Simulation summary

Q: What does r2SCAN give for SnGeSi2O8 [Pm, #6] (-0.75% (100) biaxial strain)?
A: The longest distance from Sn to its first shell of neighbours is 2.072 Å and the strain normal to the (100) plane is 0.766 %.